Within DFT-LDA, polar orthorhombic (space group No. 29) ZrO2 co-substituted with Y (6.25% of cation sites) and Ge (3.12% of cation sites) plus compensating O-site vacancies (1.56% of O sites) (fully relaxed, one Zr29Y2GeO63 special quasirandom structure (SQS), single-domain, x_1 along the long axis and x_3 along P, with P referenced to fluorite) (remark: not checked against measurements) is found to have a 31 component of the piezoelectric stress tensor e of -0.74 C m⁻², a 32 component of the piezoelectric stress tensor e of -1.52 C m⁻², a 15 component of the piezoelectric stress tensor e of -0.01 C m⁻² and a 24 component of the piezoelectric stress tensor e of 0.69 C m⁻². Within r2SCAN+rVV10, polar orthorhombic (Pca21) Hf0.5Zr0.5O2 with Sc on 12.5% of the cation sites and compensating vacancies on 3.12% of the O sites ((001) film at -2% biaxial strain, one quasi-random Hf14Zr14Sc4O62 cell, single domain, axis 1 the long one and 3 along the polarization as counted from fluorite) (remark: not checked against measurements; the polar phase is strongly distorted) is found to have a 31 component of the piezoelectric stress tensor e of 1.77 C m⁻², a 32 component of the piezoelectric stress tensor e of -1.50 C m⁻², a 15 component of the piezoelectric stress tensor e of 0.50 C m⁻² and a 24 component of the piezoelectric stress tensor e of 1.12 C m⁻². polar orthorhombic Hf0.5Zr0.5O2 (space group Pca2_1) with 6.25% of the cations replaced by Ge and 6.25% by Ti (fully relaxed, one Hf14Zr14Ge2Ti2O64 special quasirandom structure (SQS), single-domain, x_1 along the long axis and x_3 along P, with P referenced to fluorite) was studied in r2SCAN meta-GGA (remark: not checked against measurements), where its 31 component of the piezoelectric stress tensor e equals -5.23 C m⁻², its 32 component of the piezoelectric stress tensor e equals -3.10 C m⁻², its 15 component of the piezoelectric stress tensor e equals -0.63 C m⁻² and its 24 component of the piezoelectric stress tensor e equals 0.49 C m⁻². Within DFT (PBEsol), polar orthorhombic (Pca21) HfO2 with Gd on 6.25% of the cation sites and compensating vacancies on 1.56% of the O sites ((111) film at +3% biaxial strain, one quasi-random Hf30Gd2O63 cell, single domain, axis 1 the long one and 3 along the polarization as counted from fluorite) (remark: not checked against measurements) is found to have a 31 component of the piezoelectric stress tensor e of -3.94 C m⁻², a 32 component of the piezoelectric stress tensor e of -2.60 C m⁻², a 15 component of the piezoelectric stress tensor e of -0.61 C m⁻² and a 24 component of the piezoelectric stress tensor e of 0.69 C m⁻². Within HSE06 hybrid DFT, Pca2₁ HfO2 with 9.38% Mg on cation sites, compensated by vacancies on 4.69% of O sites (fully relaxed, one Hf29Mg3O61 special quasirandom structure (SQS), single-domain, x_1 along the long axis and x_3 along P, with P referenced to fluorite) (remark: not checked against measurements) is found to have a 31 component of the piezoelectric stress tensor e of -0.28 C m⁻², a 32 component of the piezoelectric stress tensor e of -0.79 C m⁻², a 15 component of the piezoelectric stress tensor e of 0.12 C m⁻² and a 24 component of the piezoelectric stress tensor e of 0.82 C m⁻². Within r2SCAN+rVV10, lanthanum-doped wurtzite GaN (33.3% of cation sites) ((0001) growth plane, +2% biaxial strain, one quasi-random Ga32La16N48 simulation cell, free of domain walls) (remark: not checked against measurements) is found to have a 31 component of the piezoelectric stress tensor e of -0.83 C m⁻², a 15 component of the piezoelectric stress tensor e of -0.64 C m⁻² and an effective thin-film piezoelectric coefficient e31,f of -1.61 C m⁻². Within DFT-LDA, Pca2₁ HfO2 with 3.12% Ca on cation sites, compensated by vacancies on 1.56% of O sites ((111) film with εxx = εyy = +3% in the film plane, one quasirandom Hf31CaO63 supercell, monodomain, index 1 for the long axis, index 3 for the polarization direction relative to fluorite) (remark: not checked against measurements) is found to have a 31 component of the piezoelectric stress tensor e of -1.78 C m⁻², a 32 component of the piezoelectric stress tensor e of -1.53 C m⁻², a 15 component of the piezoelectric stress tensor e of -0.24 C m⁻² and a 24 component of the piezoelectric stress tensor e of 0.93 C m⁻². Within r2SCAN meta-GGA, hexagonal wurtzite Al0.67Sc0.33N with a cation-site Be fraction of 8.33% and an anion-site O fraction of 8.33% (zero stress, one Al28Sc16Be4N44O4 special quasirandom structure (SQS), single-domain) (remark: not checked against measurements) is found to have a 31 component of the piezoelectric stress tensor e of -0.61 C m⁻², a 15 component of the piezoelectric stress tensor e of -0.19 C m⁻² and an effective thin-film piezoelectric coefficient e31,f of -1.98 C m⁻². Pca2₁ Hf0.5Zr0.5O2 with 12.5% Lu on cation sites, compensated by vacancies on 3.12% of O sites (fully relaxed, one Hf14Zr14Lu4O62 special quasirandom structure (SQS), single-domain, x_1 along the long axis and x_3 along P, with P referenced to fluorite) was studied in r2SCAN+rVV10 (remark: not checked against measurements), where its 31 component of the piezoelectric stress tensor e equals 0.12 C m⁻², its 32 component of the piezoelectric stress tensor e equals -1.11 C m⁻², its 15 component of the piezoelectric stress tensor e equals 0.22 C m⁻² and its 24 component of the piezoelectric stress tensor e equals 0.76 C m⁻². Pca2₁ ZrO2 with 6.25% Ga on cation sites, compensated by vacancies on 1.56% of O sites ((001) film with εxx = εyy = -2% in the film plane, one quasirandom Zr30Ga2O63 supercell, monodomain, index 1 for the long axis, index 3 for the polarization direction relative to fluorite) was studied in DFT-LDA (remark: not checked against measurements), where its 31 component of the piezoelectric stress tensor e equals 0.44 C m⁻², its 32 component of the piezoelectric stress tensor e equals -1.86 C m⁻², its 15 component of the piezoelectric stress tensor e equals 0.14 C m⁻² and its 24 component of the piezoelectric stress tensor e equals 1.19 C m⁻². Within r2SCAN meta-GGA, Pca2₁ HfO2 ((101) thin film under +3% epitaxial strain, equal biaxial, single-domain, Cartesian 1 along the longest lattice vector, 3 along +P with fluorite as the zero of polarization) (remark: not checked against measurements) is found to have a 31 component of the piezoelectric stress tensor e of -5.99 C m⁻², a 32 component of the piezoelectric stress tensor e of -3.41 C m⁻², a 15 component of the piezoelectric stress tensor e of -0.88 C m⁻² and a 24 component of the piezoelectric stress tensor e of 0.52 C m⁻². polar orthorhombic (Pca21) ZrO2 with Ce on 25% of the cation sites (stress-free, one quasi-random Zr24Ce8O64 cell, single domain, axis 1 the long one and 3 along the polarization as counted from fluorite) was studied in r2SCAN+rVV10 (remark: not checked against measurements; the polar phase is strongly distorted), where its 31 component of the piezoelectric stress tensor e equals 0.32 C m⁻², its 32 component of the piezoelectric stress tensor e equals -0.92 C m⁻², its 15 component of the piezoelectric stress tensor e equals 0.04 C m⁻² and its 24 component of the piezoelectric stress tensor e equals 0.86 C m⁻².